Calculated properties

PBEsol+DMFT run on NiCoP (#129) finished: largest lasting moment of a d shell in the paramagnet = 0.079 μB, largest instantaneous moment of a d shell = 1.382 μB, mass enhancement of the quasiparticles = 1.308
PBEsol+DMFT run on NbCa2N3 (#15) finished: largest lasting moment of a d shell in the paramagnet = 0.000 μB, largest instantaneous moment of a d shell = 1.577 μB